First-principles data

a-In–Ga–Zn–O with cation ratio In:Ga:Zn = 5:1:6, Zn atom (bonded to 4 O; 3.48 Å from the defect) at interstitial H (charge -1; as H on metal; nearest metals In at 1.8 Å, Ga at 2.2 Å, Zn at 2.6 Å, Zn at 2.7 Å and Ga at 2.9 Å) by r²SCAN (remark: not checked against measurements; a learned potential made the glass; usually not the lowest form at this charge; without the cell's charged background, about 0.2 eV higher per unit of positive charge; with the core hole its sign may differ) -> ΔEB(Zn 1s, initial state) with respect to the pristine-film Zn average 0.91 eV, initial-state ΔBE(Zn 1s) vs. the same atom without the defect 0.01 eV
amorphous GaZnO_x (Ga/Zn = 1/2), Zn atom (bonded to 4 O; 2.72 Å from the defect) at interstitial H (charge -1; as H on metal; nearest metals Zn at 1.6 Å, Zn at 1.7 Å, Zn at 2.0 Å, Zn at 2.7 Å and Zn at 3.4 Å) by r²SCAN (remark: not checked against measurements; a learned potential made the glass; usually not the lowest form at this charge; without the cell's charged background, about 0.2 eV higher per unit of positive charge; with the core hole its sign may differ) -> ΔEB(Zn 1s, initial state) with respect to the pristine-film Zn average -0.21 eV, initial-state ΔBE(Zn 1s) vs. the same atom without the defect -0.23 eV
amorphous InZnO_x (In/Zn = 1/3), Zn atom (bonded to 4 O; 3.70 Å from the defect) at an O vacancy holding one H (charge +1; as H on metal; the missing O was bonded to 1 In and 3 Zn; nearest metals Zn at 1.8 Å, In at 2.1 Å, Zn at 2.5 Å, Zn at 2.6 Å and Zn at 2.9 Å) by r²SCAN (remark: not checked against measurements; a learned potential made the glass; without the cell's charged background, about 0.2 eV higher per unit of positive charge; with the core hole its sign may differ) -> ΔEB(Zn 1s, initial state) with respect to the pristine-film Zn average 0.65 eV, initial-state ΔBE(Zn 1s) vs. the same atom without the defect 0.12 eV
amorphous GaZnO_x (Ga/Zn = 1/5), Zn atom (bonded to 5 O; 3.95 Å from the defect) at an O vacancy holding one H (charge -1; as H on metal; the missing O was bonded to 2 Ga and 1 Zn; nearest metals Ga at 1.6 Å, Zn at 2.0 Å, Ga at 2.9 Å, Zn at 3.0 Å and Zn at 3.3 Å) by r²SCAN (remark: not checked against measurements; a learned potential made the glass; metals trap two of the electrons, and in HSE06 such forms are almost never as stable as charge +1; without the cell's charged background, about 0.2 eV higher per unit of positive charge; with the core hole its sign may differ) -> ΔEB(Zn 1s, initial state) with respect to the pristine-film Zn average -0.08 eV, initial-state ΔBE(Zn 1s) vs. the same atom without the defect 0.05 eV
amorphous In-Ga-Zn oxide (In:Ga:Zn = 1:2:1), Zn atom (bonded to 4 O; 3.90 Å from the defect) at interstitial H (charge -1; as a hydroxyl; nearest metals In at 2.5 Å, Zn at 2.6 Å, In at 2.7 Å, In at 2.7 Å and Zn at 2.8 Å) by r²SCAN (remark: not checked against measurements; a learned potential made the glass; it may ionize in a larger cell; metals trap two of the electrons, and in HSE06 such forms are almost never as stable as charge +1; includes a lasting rearrangement of the glass; without the cell's charged background, about 0.2 eV higher per unit of positive charge; with the core hole its sign may differ) -> ΔEB(Zn 1s, initial state) with respect to the pristine-film Zn average 0.14 eV, initial-state ΔBE(Zn 1s) vs. the same atom without the defect -0.07 eV
a-In–Ga–Zn–O with cation ratio In:Ga:Zn = 2:1:2, Zn atom (bonded to 4 O; 2.43 Å from the defect) at interstitial H (charge -1; as a hydroxyl; nearest metals Zn at 2.4 Å, Zn at 2.5 Å, In at 2.7 Å, In at 2.9 Å and In at 3.0 Å) by r²SCAN (remark: not checked against measurements; a learned potential made the glass; it may ionize in a larger cell; metals trap two of the electrons, and in HSE06 such forms are almost never as stable as charge +1; includes a lasting rearrangement of the glass; without the cell's charged background, about 0.2 eV higher per unit of positive charge; with the core hole its sign may differ) -> ΔEB(Zn 1s, initial state) with respect to the pristine-film Zn average -0.09 eV, initial-state ΔBE(Zn 1s) vs. the same atom without the defect 0.06 eV
amorphous InZnO_x (In/Zn = 1/2), Zn atom (bonded to 4 O; 3.45 Å from the defect) at an O vacancy with one H 2.9 Å away (charge -1; as H on metal; the missing O was bonded to 1 In and 3 Zn; the metals nearest to the vacant site are Zn at 1.5 Å, Zn at 1.6 Å, Zn at 1.9 Å, In at 2.7 Å and In at 2.9 Å) by r²SCAN (remark: not checked against measurements; a learned potential made the glass; metals trap two of the electrons, and in HSE06 such forms are almost never as stable as charge +1; without the cell's charged background, about 0.2 eV higher per unit of positive charge; with the core hole its sign may differ) -> ΔEB(Zn 1s, initial state) with respect to the pristine-film Zn average -0.01 eV, initial-state ΔBE(Zn 1s) vs. the same atom without the defect 0.15 eV
amorphous InZnO_x (In/Zn = 1/5), Zn atom (bonded to 4 O; 3.22 Å from the defect) at an O vacancy holding one H (charge +1; as H on metal; the missing O was bonded to 1 In and 3 Zn; nearest metals Zn at 2.0 Å, Zn at 2.2 Å, In at 2.6 Å, Zn at 2.7 Å and Zn at 3.2 Å) by r²SCAN (remark: not checked against measurements; a learned potential made the glass; without the cell's charged background, about 0.2 eV higher per unit of positive charge; with the core hole its sign may differ) -> ΔEB(Zn 1s, initial state) with respect to the pristine-film Zn average 0.19 eV, initial-state ΔBE(Zn 1s) vs. the same atom without the defect -0.12 eV
a-In–Ga–Zn–O with cation ratio In:Ga:Zn = 2:1:3, Zn atom (bonded to 4 O; 3.22 Å from the defect) at an O vacancy holding one H (charge -1; as H on metal; the missing O was bonded to 1 In, 1 Ga and 1 Zn; nearest metals Zn at 1.7 Å, Ga at 1.7 Å, In at 2.3 Å, In at 2.8 Å and Zn at 3.2 Å) by r²SCAN (remark: not checked against measurements; a learned potential made the glass; it may ionize in a larger cell; metals trap two of the electrons, and in HSE06 such forms are almost never as stable as charge +1; without the cell's charged background, about 0.2 eV higher per unit of positive charge; with the core hole its sign may differ) -> ΔEB(Zn 1s, initial state) with respect to the pristine-film Zn average -0.62 eV, initial-state ΔBE(Zn 1s) vs. the same atom without the defect -0.18 eV
amorphous Ga-Zn oxide (Ga:Zn = 1:1), Zn atom (bonded to 4 O; 3.74 Å from the defect) at an O vacancy holding one H (charge +1; as H on metal; the missing O was bonded to 2 Ga and 1 Zn; nearest metals Ga at 1.8 Å, Ga at 2.7 Å, Zn at 3.0 Å, Zn at 3.5 Å and Ga at 3.6 Å) by r²SCAN (remark: not checked against measurements; a learned potential made the glass; without the cell's charged background, about 0.2 eV higher per unit of positive charge; with the core hole its sign may differ) -> ΔEB(Zn 1s, initial state) with respect to the pristine-film Zn average 0.46 eV, initial-state ΔBE(Zn 1s) vs. the same atom without the defect 0.25 eV
a-In–Ga–Zn–O with cation ratio In:Ga:Zn = 10:1:1, Zn atom (bonded to 4 O; 3.68 Å from the defect) at an O vacancy (charge 0; the missing O was bonded to 3 In and 1 Zn; nearest metals In at 2.1 Å, In at 2.1 Å, Zn at 2.6 Å, In at 2.9 Å and Zn at 3.7 Å) by r²SCAN (remark: not checked against measurements; a learned potential made the glass; with the core hole its sign may differ) -> ΔEB(Zn 1s, initial state) with respect to the pristine-film Zn average 0.23 eV, initial-state ΔBE(Zn 1s) vs. the same atom without the defect -0.09 eV
a-In–Ga–Zn–O with cation ratio In:Ga:Zn = 1:3:2, Zn atom (neighbours O at 1.93, 1.94, 1.97 and 2.03 Å; nearest metal Ga at 2.83 Å; 3.93 Å from the defect) at interstitial H (charge +1; as a hydroxyl; nearest metals Ga at 2.4 Å, In at 2.5 Å, In at 2.5 Å, Zn at 2.7 Å and Ga at 2.9 Å) by r²SCAN (remark: not checked against measurements; a learned potential made the glass; without the cell's charged background, about 0.2 eV higher per unit of positive charge; with the core hole its sign may differ) -> ΔEB(Zn 1s, initial state) with respect to the pristine-film Zn average 0.05 eV, initial-state ΔBE(Zn 1s) vs. the same atom without the defect 0.40 eV
amorphous InZnO_x (In/Zn = 5/1), Zn atom (bonded to 4 O; 3.56 Å from the defect) at interstitial H (charge -1; as H on metal; nearest metals In at 1.8 Å, In at 2.2 Å, In at 2.8 Å, In at 3.0 Å and In at 3.3 Å) by r²SCAN (remark: not checked against measurements; a learned potential made the glass; the structure isn't a minimum in HSE06; usually not the lowest form at this charge; without the cell's charged background, about 0.2 eV higher per unit of positive charge; with the core hole its sign may differ) -> ΔEB(Zn 1s, initial state) with respect to the pristine-film Zn average -0.29 eV, initial-state ΔBE(Zn 1s) vs. the same atom without the defect -0.13 eV
a-In–Ga–Zn–O with cation ratio In:Ga:Zn = 1:3:6, Zn atom (neighbours O at 1.95, 1.97, 2.00 and 2.01 Å; nearest metal Zn at 2.75 Å), defect-free quenched configuration #6 by r²SCAN (remark: not checked against measurements; a learned potential made the glass) -> ΔEB(Zn 1s, initial state) with respect to the pristine-film Zn average 0.13 eV
amorphous In-Ga-Zn oxide (In:Ga:Zn = 3:1:2), Zn atom (bonded to 4 O; to 5 O without the defect; 2.60 Å from the defect) at an O vacancy holding two H (charge 0; as two H on metals; the missing O was bonded to 4 In; nearest metals In at 2.1 Å, In at 2.2 Å, In at 2.5 Å, In at 2.5 Å and Ga at 3.6 Å) by r²SCAN (remark: not checked against measurements; a learned potential made the glass; with the core hole its sign may differ) -> ΔEB(Zn 1s, initial state) with respect to the pristine-film Zn average 0.33 eV, initial-state ΔBE(Zn 1s) vs. the same atom without the defect 0.49 eV
a-In–Ga–Zn–O with cation ratio In:Ga:Zn = 4:1:1, Zn atom (bonded to 4 O; 2.54 Å from the defect) at interstitial H (charge -1; as a hydroxyl; nearest metals In at 2.5 Å, In at 2.5 Å, Zn at 2.5 Å, In at 2.8 Å and In at 3.0 Å) by r²SCAN (remark: not checked against measurements; a learned potential made the glass; metals trap two of the electrons, and in HSE06 such forms are almost never as stable as charge +1; includes a lasting rearrangement of the glass; without the cell's charged background, about 0.2 eV higher per unit of positive charge; with the core hole its sign may differ) -> ΔEB(Zn 1s, initial state) with respect to the pristine-film Zn average 0.24 eV, initial-state ΔBE(Zn 1s) vs. the same atom without the defect -0.05 eV
a-In–Ga–Zn–O with cation ratio In:Ga:Zn = 1:1:2, Zn atom (bonded to 3 O; to 4 O without the defect; 1.92 Å from the defect) at an O vacancy (charge 0; the missing O was bonded to 1 In, 1 Ga and 2 Zn; nearest metals Zn at 1.8 Å, In at 1.9 Å, Zn at 1.9 Å, Ga at 2.5 Å and Zn at 3.4 Å) by r²SCAN (remark: not checked against measurements; a learned potential made the glass; with the core hole its sign may differ) -> ΔEB(Zn 1s, initial state) with respect to the pristine-film Zn average 0.85 eV, initial-state ΔBE(Zn 1s) vs. the same atom without the defect 0.66 eV
amorphous In-Ga-Zn oxide (In:Ga:Zn = 1:1:4), Zn atom (bonded to 4 O; to 5 O without the defect; 2.48 Å from the defect) at an O vacancy (charge +2; the missing O was bonded to 1 Ga and 3 Zn; nearest metals Ga at 1.8 Å, Zn at 2.0 Å, Zn at 2.3 Å, Zn at 2.5 Å and Ga at 2.9 Å) by r²SCAN (remark: not checked against measurements; a learned potential made the glass; without the cell's charged background, about 0.2 eV higher per unit of positive charge; with the core hole its sign may differ) -> ΔEB(Zn 1s, initial state) with respect to the pristine-film Zn average 0.63 eV, initial-state ΔBE(Zn 1s) vs. the same atom without the defect 0.96 eV